We ran HSE on Al3GaSe6 (space group Cm) (+3% biaxial strain in the (001) plane) and found that its computed band gap E_g is 3.07 eV.